Relaxed structures from a DFT study of a Si dangling bond (backed by two Si and one Ge) near the interface of SiO2 on Si0.75Ge0.25(110) strained to Si

They can include metastable forms and reference structures, such as a clean host or a free molecule. Learned potentials proposed many of the starting structures, and made any amorphous part.

A reaction's end (FGe24H6O73Si128, net moment 1 μB), relaxed in r2SCAN:
232
Lattice="10.8886 0 0 0 11.5491 0 -0.1192 0.8476 31.2664" pbc="T T T"
Si 1.508 4.116 0.536
Si 1.498 0.331 0.603
Si 7.945 2.159 0.615
Si 7.968 6.084 0.62
Si 1.48 7.91 0.644
Si 2.883 6.05 0.684
Si 2.737 9.895 0.696
Si 2.904 2.217 0.758
Si 8.089 9.945 0.806
Si 6.634 0.218 0.852
Si 6.735 4.129 0.879
Si 6.72 8.051 0.855
Si 9.503 2.206 2.446
Si 0.02 4.131 2.449
Si 0.022 0.313 2.502
Si 9.494 6.034 2.461
Ge 0.033 7.952 2.569
Si 9.561 9.931 2.616
Si 4.04 6.058 2.717
Si 4.002 9.912 2.687
Si 5.357 0.258 2.786
Si 4.037 2.181 2.784
Ge 5.396 4.12 2.795
Ge 5.41 8.002 2.808
Si 1.248 0.274 4.541
Si 8.166 2.2 4.455
Si 1.286 4.166 4.486
Si 8.203 6.046 4.491
Si 6.793 0.295 4.619
Ge 2.617 2.206 4.648
Si 2.672 6.051 4.604
Si 1.308 7.95 4.611
Ge 2.657 9.907 4.631
Ge 8.197 9.91 4.596
Si 6.857 4.132 4.653
Si 6.835 7.953 4.682
Si 10.855 0.25 6.506
Ge 9.469 2.175 6.474
Ge -0.017 4.154 6.493
Si 4.086 6.045 6.506
Si 9.499 6.09 6.464
Si -0.023 7.983 6.548
Si 5.464 0.262 6.56
Ge 4.081 2.212 6.592
Si 5.475 4.147 6.555
Si 5.439 7.976 6.576
Si 4.088 9.903 6.562
Si 9.517 9.894 6.579
Ge 8.127 6.065 8.424
Ge 1.347 0.272 8.47
Si 6.794 0.27 8.491
Si 2.705 2.224 8.532
Si 8.13 2.193 8.465
Si 1.338 4.11 8.479
Si 6.778 4.105 8.494
Ge 2.72 6.053 8.473
Si 1.34 7.998 8.476
Si 6.752 8.009 8.528
Si 2.74 9.878 8.499
Si 8.149 9.902 8.496
Si 9.491 2.19 10.393
Si -0.009 4.089 10.409
Si 4.079 6.087 10.431
Ge 9.546 6.065 10.4
Si 0.02 8.022 10.432
Si 9.516 9.903 10.414
Si -0.032 11.823 10.438
Ge 5.408 11.818 10.446
Si 4.014 2.205 10.467
Ge 5.42 4.127 10.46
Si 5.431 7.99 10.481
Si 4.037 9.866 10.469
Si 8.136 2.195 12.323
Si 2.681 2.19 12.397
Si 1.321 4.104 12.352
Si 6.785 4.097 12.415
Ge 2.679 6.067 12.355
Ge 8.138 6.056 12.387
Si 1.31 8.022 12.409
Si 6.746 7.995 12.438
Si 2.71 9.903 12.419
Ge 8.165 9.901 12.387
Si 1.345 11.808 12.361
Si 6.778 11.837 12.402
Si 4.058 2.174 14.307
Ge 9.521 2.22 14.258
Si 5.427 4.075 14.334
Si 0.01 4.154 14.299
Ge 4.102 6.069 14.336
Si 9.531 6.066 14.313
Si 5.421 11.828 14.325
Si -0.025 7.983 14.358
Si 5.428 8.036 14.398
Si 4.033 9.922 14.392
Si 9.488 9.868 14.377
Ge 0.018 11.784 14.352
Si 1.458 4.101 16.157
Ge 8.079 6.056 16.204
Si 2.78 2.17 16.266
Ge 8.202 2.196 16.278
Si 6.74 4.094 16.273
Si 2.73 6.037 16.27
Si 8.081 9.911 16.264
Si 6.756 11.83 16.258
Si 1.354 11.852 16.342
Ge 1.309 7.976 16.368
Si 6.692 8.022 16.394
Si 2.714 9.927 16.383
Si 0.188 4.195 18.073
Si 9.518 5.942 18.061
Si 4.114 2.183 18.22
Si 9.665 2.328 18.189
Si 5.442 4.112 18.244
Si 4.033 5.994 18.213
Si 9.415 9.971 18.172
Si 5.457 11.802 18.218
Si 10.666 7.975 18.255
Si -0.032 11.814 18.27
Si 5.289 7.95 18.373
Si 4.005 9.98 18.389
H 3.188 2.169 19.393
O 8.631 2.758 19.402
O 8.601 5.51 19.369
O 1.045 4.337 19.492
O 6.448 11.748 19.535
O 6.385 4.111 19.605
O 3.098 5.994 19.568
O 8.53 10.106 19.563
O 0.854 11.585 19.641
O 6.102 7.683 19.804
O 3.13 10.282 19.767
Si 7.964 4.134 19.95
Si 1.908 5.339 20.436
Si 0.277 7.924 20.537
Si 7.436 10.872 20.466
Si 1.775 10.649 20.594
O 1.002 6.545 21.017
O 1.084 9.249 21.008
H 9.843 7.965 21.191
Si 6.105 8.211 21.328
O 6.652 9.733 21.307
O 8.264 4.141 21.511
O 8.105 11.901 21.516
O 2.502 4.512 21.676
O 4.619 8.26 21.988
O 1.965 11.455 21.97
O 6.971 7.232 22.308
O 3.114 2.095 22.571
O 4.954 3.995 22.584
Si 3.36 3.685 22.739
Si 7.716 0.852 23.004
O 6.623 2.033 22.987
Si 8.721 4.616 22.966
O 9.175 6.179 23.027
Si 2.094 0.989 23.162
O 9.972 3.742 23.466
Si 8.091 7.295 23.496
O 0.72 1.714 23.625
Si 6.085 3.418 23.607
Si 4.437 8.377 23.596
O 8.412 8.888 23.663
O 9.046 1.295 23.779
O 7.365 4.385 23.846
O 7.026 11.192 23.791
O 3.194 9.314 23.978
Si 10.226 2.309 24.182
O 4.117 6.901 24.195
O 5.811 8.961 24.243
O 2.922 4.026 24.269
Si 7.225 9.737 24.415
O 2.68 11.802 24.487
O 0.777 10.098 24.848
H 0.361 9.234 24.859
O 5.331 3.237 25.04
Si 2.377 10.287 24.985
O 7.821 6.877 25.061
Si 3.894 3.797 25.557
Si 3.624 6.715 25.731
O 10.144 2.545 25.792
O 2.019 6.976 25.84
O 7.583 9.938 25.979
O 10.306 7.161 26.11
O 4.033 5.249 26.249
O 9.079 4.892 26.303
Si 8.823 6.487 26.276
H 6.675 0.725 26.512
O 2.858 10.022 26.516
O 3.251 2.724 26.562
O 4.38 7.854 26.586
Si 9.458 3.454 26.943
Si 0.821 7.026 26.919
Si 6.763 10.903 27.01
O 5.298 10.29 27.205
Si 4.069 9.277 27.289
O 8.115 2.826 27.603
O 8.179 7.03 27.649
O 1.382 1.285 27.782
O 0.905 5.733 27.857
O 1.014 8.285 27.903
Si 2.637 2.284 27.974
O 10.431 3.614 28.228
O 7.474 10.871 28.463
O 9.865 12.022 28.536
O 9.681 9.419 28.716
O 2.097 3.572 28.788
Si 0.764 4.469 28.835
O 3.728 1.5 28.881
F 4.341 5.049 28.923
O 7.332 4.967 28.94
O 3.851 8.891 28.857
Si 7.459 3.367 28.986
Si 7.457 6.562 29.007
Si 0.539 12.114 28.952
O 5.977 2.765 29.083
O 6.002 7.269 29.116
Si 0.357 9.173 29.061
O 1.111 10.606 29.127
Si 8.936 10.81 29.094
H 4.138 5.532 29.699
Si 4.81 2.074 29.934
Si 4.799 8.047 29.864
O 8.342 2.944 30.297
O 8.373 6.958 30.302
O 0.65 1.32 30.386
O 0.533 4.925 30.374
O 0.482 8.511 30.53
O 3.855 6.955 30.659
O 8.877 10.911 30.702
O 5.488 0.898 30.818
H 3.549 10.764 30.816
O 4.044 3.089 30.943
O 5.47 9.062 30.92

A reaction's end (FGe24H6O73Si128, net moment 1 μB), relaxed in r2SCAN:
232
Lattice="10.8886 0 0 0 11.5491 0 -0.1192 0.8476 31.2664" pbc="T T T"
Si 1.527 4.131 0.532
Si 1.505 0.336 0.603
Si 7.938 2.173 0.626
Si 7.968 6.087 0.624
Si 2.889 6.069 0.706
Si 1.467 7.912 0.67
Si 2.731 9.893 0.706
Si 2.908 2.226 0.751
Si 6.731 8.065 0.84
Si 8.098 9.956 0.82
Si 6.639 0.225 0.857
Si 6.722 4.141 0.878
Si 9.507 2.218 2.447
Si 0.028 4.14 2.445
Si 0.027 0.323 2.504
Si 9.493 6.036 2.466
Ge 0.02 7.962 2.584
Si 9.563 9.947 2.629
Si 4.028 6.062 2.743
Si 3.999 9.914 2.692
Si 5.354 0.261 2.786
Si 4.037 2.186 2.781
Ge 5.391 4.129 2.8
Ge 5.406 8.001 2.79
Si 1.25 0.283 4.544
Si 8.166 2.207 4.457
Si 1.285 4.172 4.489
Si 8.2 6.052 4.493
Si 6.79 0.304 4.62
Ge 2.618 2.214 4.648
Si 2.668 6.058 4.626
Si 1.304 7.957 4.621
Ge 2.655 9.912 4.637
Ge 8.191 9.919 4.602
Si 6.855 4.137 4.655
Si 6.831 7.959 4.67
Si 10.854 0.256 6.507
Ge 9.467 2.181 6.477
Ge -0.019 4.16 6.494
Si 4.086 6.052 6.519
Si 9.496 6.096 6.466
Si 5.462 0.27 6.563
Ge 4.08 2.22 6.594
Si 5.475 4.154 6.559
Si 5.439 7.982 6.572
Si 10.862 7.99 6.555
Si 4.088 9.91 6.566
Si 9.514 9.902 6.583
Ge 8.127 6.071 8.427
Ge 1.346 0.277 8.472
Si 6.793 0.276 8.494
Si 2.704 2.23 8.534
Si 8.129 2.199 8.469
Si 1.336 4.116 8.481
Si 6.778 4.111 8.498
Ge 2.719 6.059 8.483
Si 1.339 8.004 8.482
Si 6.752 8.015 8.527
Si 2.739 9.884 8.502
Si 8.148 9.908 8.501
Si 9.491 2.195 10.396
Si -0.01 4.094 10.412
Si 4.078 6.092 10.439
Ge 9.545 6.07 10.403
Si 0.019 8.027 10.438
Si 9.515 9.908 10.418
Si -0.032 11.828 10.441
Ge 5.407 11.823 10.449
Si 4.013 2.21 10.47
Ge 5.419 4.132 10.464
Si 5.431 7.995 10.481
Si 4.036 9.871 10.472
Si 8.136 2.198 12.326
Si 2.681 2.194 12.401
Si 1.32 4.108 12.356
Si 6.784 4.1 12.419
Ge 2.679 6.07 12.361
Ge 8.137 6.059 12.391
Si 1.31 8.026 12.414
Si 6.746 7.998 12.439
Si 2.71 9.906 12.423
Ge 8.164 9.905 12.391
Si 1.346 11.812 12.364
Si 6.777 11.84 12.406
Si 4.058 2.176 14.311
Ge 9.522 2.221 14.26
Si 5.428 4.077 14.339
Si 0.01 4.156 14.303
Ge 4.102 6.071 14.341
Si 9.531 6.068 14.317
Si 5.421 11.83 14.33
Si -0.026 7.985 14.363
Si 5.428 8.038 14.399
Si 4.034 9.924 14.395
Si 9.488 9.87 14.381
Ge 0.019 11.786 14.355
Si 1.458 4.102 16.161
Ge 8.081 6.057 16.21
Si 2.78 2.171 16.27
Ge 8.203 2.196 16.28
Si 6.742 4.094 16.277
Si 2.73 6.037 16.275
Si 8.082 9.912 16.269
Si 6.757 11.83 16.263
Si 1.355 11.851 16.346
Ge 1.31 7.976 16.372
Si 6.694 8.022 16.394
Si 2.715 9.926 16.386
Si 0.189 4.195 18.077
Si 9.518 5.941 18.068
Si 4.115 2.182 18.224
Si 9.667 2.326 18.191
Si 5.444 4.11 18.247
Si 4.036 5.992 18.215
Si 9.416 9.971 18.177
Si 5.457 11.8 18.223
Si 10.669 7.975 18.261
Si -0.03 11.813 18.274
Si 5.293 7.947 18.372
Si 4.006 9.976 18.391
H 3.191 2.17 19.399
O 8.631 2.753 19.405
O 8.605 5.506 19.379
O 1.046 4.339 19.497
O 6.443 11.742 19.545
O 6.387 4.109 19.61
O 3.105 5.992 19.576
O 8.532 10.106 19.57
O 0.857 11.585 19.645
O 6.114 7.677 19.8
O 3.13 10.273 19.771
Si 7.966 4.129 19.953
Si 1.911 5.34 20.438
Si 0.28 7.925 20.543
Si 7.434 10.867 20.471
Si 1.777 10.647 20.596
O 1.011 6.547 21.026
O 1.081 9.253 21.021
H 9.845 7.959 21.194
Si 6.119 8.198 21.326
O 6.656 9.724 21.313
O 8.264 4.129 21.517
O 8.1 11.897 21.524
O 2.505 4.509 21.679
O 4.632 8.233 21.991
O 1.979 11.461 21.969
O 6.988 7.219 22.304
O 3.117 2.1 22.611
O 4.961 3.992 22.59
Si 3.366 3.691 22.743
Si 7.715 0.839 23.016
O 6.619 2.019 23.009
Si 8.732 4.603 22.967
O 9.189 6.165 23.031
Si 2.099 0.977 23.175
O 9.979 3.723 23.467
Si 8.104 7.282 23.496
O 0.724 1.694 23.647
Si 6.094 3.416 23.61
Si 4.453 8.354 23.595
O 8.423 8.876 23.665
O 9.045 1.281 23.79
O 7.025 11.174 23.796
O 7.376 4.376 23.851
O 3.205 9.281 23.984
Si 10.226 2.294 24.193
O 4.132 6.871 24.199
O 5.823 8.934 24.247
O 2.935 4.064 24.275
Si 7.234 9.72 24.42
O 2.692 11.776 24.489
O 0.786 10.074 24.835
H 0.361 9.215 24.86
Si 2.384 10.26 24.985
O 5.339 3.257 25.05
O 7.826 6.863 25.06
Si 3.892 3.782 25.554
Si 3.613 6.724 25.724
O 10.146 2.536 25.801
O 2.015 6.972 25.834
O 7.595 9.922 25.982
O 10.309 7.154 26.106
O 9.085 4.883 26.308
O 4.021 5.244 26.294
Si 8.827 6.479 26.28
O 2.858 9.994 26.517
H 6.686 12.259 26.506
O 3.255 2.715 26.559
O 4.383 7.834 26.592
Si 0.817 7.019 26.923
Si 9.462 3.447 26.954
Si 6.772 10.89 27.01
O 5.303 10.279 27.184
Si 4.076 9.266 27.298
O 8.119 2.82 27.61
O 8.189 7.028 27.651
O 1.385 1.264 27.775
O 0.924 5.709 27.834
H 4.277 5.199 27.917
O 1.007 8.267 27.916
Si 2.638 2.259 27.975
O 10.439 3.608 28.236
O 7.477 10.865 28.463
O 9.868 12.011 28.536
O 9.68 9.411 28.728
O 2.11 3.56 28.77
Si 0.779 4.461 28.834
O 3.738 1.482 28.872
O 7.329 4.968 28.919
F 4.299 5.147 28.857
O 3.862 8.88 28.857
Si 7.453 3.369 28.987
Si 7.458 6.564 29.01
Si 0.542 12.1 28.954
O 5.961 2.783 29.062
O 6.005 7.266 29.101
Si 0.354 9.161 29.078
O 1.113 10.592 29.128
Si 8.936 10.804 29.103
Si 4.814 2.072 29.929
Si 4.814 8.043 29.879
O 8.326 2.947 30.302
O 8.376 6.947 30.304
O 0.661 1.317 30.379
O 0.552 4.928 30.366
O 0.478 8.507 30.547
O 8.879 10.917 30.708
O 5.511 0.905 30.807
O 3.88 7.057 30.756
H 3.553 10.744 30.831
O 4.041 3.081 30.93
O 5.55 9.104 30.856

A reaction's end (FGe24H6O73Si128, net moment 1 μB), relaxed in r2SCAN:
232
Lattice="10.8886 0 0 0 11.5491 0 -0.1192 0.8476 31.2664" pbc="T T T"
Si 1.632 4.103 0.429
Si 1.451 0.313 0.628
Si 7.929 2.167 0.611
Si 7.981 6.091 0.63
Si 2.883 6.14 0.686
Si 1.424 7.935 0.688
Si 2.71 9.894 0.718
Si 6.653 0.2 0.821
Si 2.906 2.136 0.792
Si 8.116 9.945 0.822
Si 6.699 4.149 0.875
Si 6.75 8.065 0.851
Si 9.492 2.23 2.446
Si 0.041 4.134 2.43
Si -0.007 0.322 2.522
Si 9.506 6.026 2.466
Ge 0.004 7.967 2.603
Si 9.549 9.944 2.647
Si 4.042 6.049 2.712
Si 3.992 9.911 2.692
Si 5.363 0.247 2.758
Si 4.054 2.174 2.799
Ge 5.41 4.118 2.835
Ge 5.404 8 2.784
Si 1.244 0.284 4.545
Si 8.164 2.2 4.464
Si 1.285 4.166 4.474
Si 8.206 6.05 4.495
Si 6.785 0.297 4.608
Si 2.672 6.051 4.598
Si 1.308 7.951 4.621
Ge 2.649 9.912 4.636
Ge 8.18 9.913 4.611
Ge 2.618 2.21 4.652
Si 6.865 4.135 4.678
Si 6.826 7.953 4.668
Si 10.854 0.252 6.511
Ge 9.47 2.176 6.477
Ge -0.016 4.157 6.487
Si 4.081 6.048 6.503
Si 9.501 6.094 6.466
Si 5.457 0.267 6.554
Ge 4.077 2.216 6.597
Si 5.471 4.152 6.566
Si -0.023 7.986 6.556
Si 5.434 7.977 6.567
Si 4.083 9.907 6.563
Si 9.515 9.896 6.583
Ge 8.127 6.068 8.425
Ge 1.346 0.274 8.473
Si 6.792 0.273 8.484
Si 2.702 2.228 8.536
Si 8.128 2.196 8.466
Si 1.334 4.113 8.478
Si 6.777 4.109 8.499
Ge 2.717 6.056 8.472
Si 1.339 8.002 8.482
Si 6.75 8.011 8.521
Si 2.739 9.881 8.501
Si 8.146 9.905 8.498
Si 9.49 2.194 10.393
Si -0.012 4.093 10.409
Si 4.077 6.091 10.429
Ge 9.544 6.069 10.402
Si 0.018 8.026 10.436
Si 9.513 9.907 10.416
Si -0.034 11.826 10.439
Ge 5.407 11.822 10.442
Si 4.013 2.209 10.468
Ge 5.418 4.131 10.463
Si 5.431 7.993 10.477
Si 4.037 9.87 10.469
Si 8.134 2.199 12.323
Si 2.679 2.195 12.398
Si 1.319 4.109 12.353
Si 6.783 4.101 12.417
Ge 2.677 6.071 12.353
Ge 8.136 6.06 12.389
Si 1.309 8.027 12.411
Si 6.745 7.998 12.434
Si 2.709 9.907 12.418
Ge 8.162 9.906 12.388
Si 1.345 11.812 12.36
Si 6.776 11.841 12.4
Si 4.056 2.179 14.307
Ge 9.52 2.224 14.256
Si 5.426 4.08 14.335
Si 0.009 4.159 14.3
Ge 4.099 6.074 14.334
Si 9.529 6.07 14.315
Ge 0.016 11.788 14.349
Si 5.419 11.834 14.323
Si -0.029 7.987 14.358
Si 5.427 8.04 14.394
Si 4.032 9.927 14.39
Si 9.486 9.873 14.377
Si 1.454 4.107 16.162
Ge 8.081 6.06 16.209
Si 2.775 2.175 16.265
Ge 8.202 2.202 16.276
Si 6.739 4.099 16.273
Si 2.726 6.043 16.267
Si 8.079 9.917 16.264
Si 6.756 11.836 16.255
Si 1.352 11.855 16.337
Ge 1.304 7.98 16.369
Si 6.694 8.025 16.388
Si 2.71 9.929 16.378
Si 0.191 4.204 18.085
Si 9.517 5.948 18.071
Si 4.108 2.186 18.218
Si 9.666 2.336 18.188
Si 5.436 4.116 18.241
Si 4.031 6 18.207
Si 9.41 9.98 18.175
Si 5.45 11.805 18.21
Si 10.664 7.985 18.26
Si -0.034 11.821 18.264
Si 5.293 7.952 18.364
Si 4.004 9.979 18.379
H 3.185 2.173 19.392
O 8.622 2.759 19.396
O 8.599 5.51 19.377
O 1.049 4.349 19.504
O 6.432 11.743 19.532
O 6.379 4.115 19.602
O 3.097 6.011 19.562
O 8.527 10.119 19.567
O 0.86 11.594 19.629
O 6.11 7.681 19.792
O 3.13 10.276 19.758
Si 7.957 4.133 19.949
Si 1.914 5.359 20.441
Si 0.279 7.943 20.541
Si 7.422 10.875 20.466
Si 1.78 10.662 20.585
O 1.008 6.565 21.021
O 1.08 9.271 21.016
H 9.843 7.98 21.189
Si 6.121 8.195 21.321
O 6.646 9.726 21.304
O 8.25 4.127 21.512
O 8.075 11.916 21.514
O 2.522 4.546 21.684
O 1.991 11.488 21.946
O 4.643 8.212 21.998
O 7.01 7.218 22.282
O 3.114 2.135 22.592
O 4.972 4.013 22.601
Si 3.375 3.723 22.754
Si 7.704 0.849 23.013
O 6.611 2.03 23.037
Si 8.735 4.606 22.956
O 9.207 6.164 23.006
Si 2.106 1.005 23.153
O 9.984 3.725 23.445
Si 8.128 7.287 23.472
O 0.723 1.702 23.631
Si 6.097 3.437 23.632
Si 4.471 8.346 23.606
O 8.449 8.881 23.627
O 9.047 1.28 23.77
O 7.026 11.171 23.783
O 7.391 4.388 23.856
O 3.243 9.308 23.973
Si 10.224 2.297 24.173
O 4.135 6.882 24.231
O 5.858 8.916 24.236
O 2.945 4.087 24.283
Si 7.262 9.715 24.395
O 2.704 11.802 24.46
H 0.387 9.223 24.817
O 0.802 10.087 24.782
O 7.861 6.878 25.039
Si 2.397 10.287 24.95
O 5.346 3.296 25.071
Si 3.897 3.829 25.58
O 10.128 2.544 25.779
Si 3.628 6.731 25.767
O 2.025 6.993 25.862
O 7.652 9.922 25.951
O 10.315 7.183 26.146
O 9.099 4.907 26.329
O 4.013 5.264 26.335
Si 8.833 6.502 26.284
H 6.829 0.744 26.476
O 3.244 2.714 26.533
O 2.849 10.045 26.492
O 4.386 7.887 26.594
Si 9.464 3.453 26.943
Si 0.831 7.034 26.949
O 5.322 10.368 27.026
Si 6.827 10.912 26.954
Si 4.106 9.351 27.236
O 8.115 2.83 27.599
O 8.143 7.059 27.63
O 1.367 1.298 27.795
O 0.911 5.725 27.866
Si 2.648 2.266 27.954
O 1.042 8.276 27.951
O 10.472 3.574 28.206
O 7.469 10.832 28.439
O 9.851 12.016 28.541
O 9.688 9.412 28.705
O 3.751 1.443 28.813
O 2.165 3.592 28.759
Si 0.788 4.445 28.826
O 3.945 9.057 28.817
O 7.321 4.98 28.882
Si 7.424 3.383 28.959
Si 7.404 6.577 28.977
Si 0.523 12.12 28.963
O 5.917 2.825 29.056
O 5.924 7.236 29.065
Si 0.357 9.178 29.084
O 1.104 10.615 29.144
Si 8.927 10.792 29.088
Si 4.814 8.139 29.832
Si 4.825 1.989 29.892
O 8.29 2.961 30.28
O 8.303 6.967 30.285
O 0.634 1.329 30.397
O 0.501 4.86 30.368
O 0.445 8.533 30.563
O 5.603 0.834 30.719
O 3.769 7.238 30.669
O 8.875 10.891 30.697
O 5.619 9.119 30.832
H 3.53 10.755 30.839
H 2.867 5.09 30.883
F 5.489 5.107 30.948
O 4.016 2.877 30.965

A reaction's end (FGe24H6O73Si128, net moment 1 μB), relaxed in r2SCAN:
232
Lattice="10.8886 0 0 0 11.5491 0 -0.1192 0.8476 31.2664" pbc="T T T"
Si 1.511 4.139 0.534
Si 1.518 0.342 0.586
Si 7.944 2.165 0.623
Si 7.97 6.09 0.613
Si 2.913 2.243 0.736
Si 2.876 6.079 0.707
Si 1.456 7.923 0.665
Si 2.735 9.894 0.697
Si 6.724 8.062 0.826
Si 8.09 9.956 0.807
Si 6.633 0.227 0.878
Si 6.737 4.139 0.883
Si 9.507 2.212 2.448
Si 0.02 4.14 2.446
Si 0.036 0.325 2.494
Si 9.49 6.04 2.46
Ge 0.017 7.965 2.583
Si 9.56 9.95 2.617
Si 4.029 6.067 2.737
Si 4.001 9.915 2.687
Si 5.358 0.26 2.805
Si 4.049 2.189 2.764
Ge 5.396 4.135 2.797
Ge 5.41 8.004 2.785
Si 1.252 0.282 4.538
Si 8.168 2.208 4.458
Si 1.287 4.173 4.484
Si 8.201 6.054 4.489
Si 6.794 0.304 4.634
Ge 2.621 2.214 4.631
Si 2.67 6.059 4.622
Si 1.305 7.958 4.618
Ge 2.658 9.911 4.632
Ge 8.196 9.921 4.597
Si 6.857 4.139 4.655
Si 6.833 7.962 4.666
Si 10.857 0.257 6.503
Ge 9.47 2.181 6.476
Ge -0.016 4.16 6.492
Si 4.087 6.053 6.515
Si 9.499 6.096 6.462
Si 5.462 0.27 6.569
Ge 4.08 2.22 6.583
Si 5.476 4.154 6.557
Si -0.024 7.99 6.554
Si 5.441 7.983 6.568
Si 4.088 9.909 6.563
Si 9.517 9.902 6.579
Ge 8.128 6.07 8.423
Ge 1.347 0.277 8.469
Si 6.794 0.276 8.497
Si 2.705 2.23 8.526
Si 8.13 2.199 8.467
Si 1.338 4.117 8.479
Si 6.779 4.111 8.495
Ge 2.721 6.059 8.481
Si 1.34 8.004 8.48
Si 6.754 8.015 8.524
Si 2.74 9.883 8.5
Si 8.149 9.908 8.497
Si 9.492 2.195 10.394
Si -0.009 4.094 10.409
Si 4.08 6.092 10.436
Ge 9.546 6.069 10.4
Si 0.02 8.026 10.435
Si 9.516 9.908 10.415
Si -0.031 11.828 10.438
Ge 5.408 11.823 10.45
Si 4.014 2.21 10.464
Ge 5.42 4.131 10.462
Si 5.433 7.995 10.478
Si 4.038 9.87 10.47
Si 8.137 2.198 12.325
Si 2.681 2.194 12.395
Si 1.321 4.108 12.353
Si 6.785 4.1 12.417
Ge 2.68 6.07 12.359
Ge 8.138 6.059 12.388
Si 1.31 8.025 12.411
Si 6.747 7.999 12.437
Si 2.71 9.906 12.42
Ge 8.165 9.905 12.389
Si 1.346 11.812 12.361
Si 6.779 11.841 12.405
Si 4.058 2.176 14.307
Ge 9.522 2.222 14.258
Si 5.428 4.077 14.336
Si 0.01 4.157 14.299
Ge 4.102 6.071 14.339
Si 9.531 6.069 14.313
Si 5.421 11.83 14.327
Si -0.025 7.986 14.36
Si 5.429 8.038 14.397
Si 4.034 9.925 14.393
Si 9.488 9.871 14.379
Ge 0.019 11.786 14.353
Si 1.458 4.103 16.158
Ge 8.079 6.058 16.205
Si 2.78 2.172 16.266
Ge 8.203 2.197 16.278
Si 6.741 4.095 16.275
Si 2.73 6.039 16.274
Si 8.081 9.913 16.266
Si 6.756 11.831 16.26
Si 1.355 11.853 16.343
Ge 1.309 7.977 16.37
Si 6.693 8.023 16.393
Si 2.715 9.928 16.384
Si 0.189 4.196 18.075
Si 9.518 5.942 18.062
Si 4.114 2.184 18.221
Si 9.666 2.328 18.189
Si 5.443 4.112 18.247
Si 4.034 5.993 18.217
Si 9.415 9.972 18.175
Si 5.457 11.802 18.22
Si 10.666 7.975 18.257
Si -0.031 11.814 18.272
Si 5.291 7.949 18.373
Si 4.006 9.979 18.39
H 3.187 2.171 19.393
O 8.629 2.756 19.4
O 8.601 5.509 19.369
O 1.047 4.337 19.492
O 6.446 11.747 19.538
O 6.386 4.11 19.608
O 3.101 5.992 19.574
O 8.531 10.108 19.566
O 0.856 11.585 19.642
O 6.108 7.683 19.802
O 3.129 10.277 19.767
Si 7.965 4.133 19.95
Si 1.909 5.337 20.439
Si 0.277 7.923 20.538
Si 7.435 10.872 20.469
Si 1.775 10.647 20.595
O 1.003 6.544 21.019
O 1.082 9.249 21.011
H 9.841 7.962 21.187
Si 6.109 8.208 21.328
O 6.654 9.732 21.31
O 8.272 4.136 21.511
O 8.103 11.902 21.519
O 2.501 4.507 21.679
O 4.622 8.252 21.986
O 1.971 11.454 21.97
O 6.976 7.229 22.307
O 3.118 2.092 22.579
O 4.955 3.994 22.586
Si 3.362 3.683 22.742
Si 7.715 0.85 23.009
O 6.622 2.031 22.996
Si 8.727 4.613 22.965
O 9.18 6.177 23.026
Si 2.097 0.983 23.165
O 9.976 3.738 23.469
Si 8.094 7.291 23.498
O 0.722 1.707 23.625
Si 6.088 3.421 23.61
Si 4.437 8.368 23.594
O 8.412 8.884 23.67
O 9.046 1.292 23.782
O 7.37 4.386 23.843
O 7.027 11.187 23.794
O 3.194 9.306 23.973
Si 10.229 2.304 24.182
O 4.114 6.892 24.192
O 5.811 8.954 24.239
O 2.925 4.027 24.273
Si 7.222 9.732 24.418
O 2.68 11.793 24.489
H 0.36 9.224 24.848
O 0.776 10.088 24.842
O 5.337 3.25 25.046
Si 2.376 10.276 24.983
O 7.822 6.867 25.06
Si 3.897 3.801 25.562
Si 3.624 6.718 25.732
O 10.153 2.537 25.794
O 2.022 6.994 25.845
O 7.573 9.934 25.984
O 10.305 7.153 26.11
O 9.081 4.88 26.303
O 4.022 5.252 26.261
Si 8.824 6.476 26.277
H 6.661 0.723 26.496
O 2.853 10.008 26.515
O 3.263 2.714 26.559
O 4.396 7.857 26.571
Si 9.466 3.445 26.944
Si 0.82 7.025 26.921
Si 6.753 10.906 27.008
O 5.29 10.296 27.215
Si 4.069 9.27 27.29
O 8.127 2.811 27.607
O 8.177 7.012 27.65
O 1.386 1.272 27.77
O 0.916 5.717 27.839
O 0.994 8.272 27.921
Si 2.639 2.269 27.964
O 10.44 3.606 28.23
O 7.47 10.896 28.459
O 9.868 12.025 28.531
O 9.668 9.425 28.725
O 2.107 3.561 28.781
Si 0.774 4.466 28.828
O 3.846 8.867 28.849
O 3.726 1.483 28.88
O 7.324 4.947 28.939
F 4.333 5.056 28.946
Si 0.541 12.109 28.945
Si 7.469 3.351 28.988
Si 7.445 6.545 29.004
O 5.989 2.731 29.086
O 5.99 7.241 29.106
Si 0.341 9.17 29.074
O 1.105 10.599 29.129
Si 8.93 10.822 29.093
H 4.164 4.617 29.754
Si 4.81 2.054 29.929
Si 4.798 8.029 29.865
O 8.345 2.936 30.306
O 8.369 6.943 30.294
O 0.662 1.326 30.373
O 0.547 4.928 30.365
O 0.46 8.521 30.549
O 3.862 7.038 30.745
O 8.873 10.937 30.701
H 3.549 10.726 30.817
O 5.438 0.914 30.875
O 4.037 3.165 30.861
O 5.53 9.088 30.851
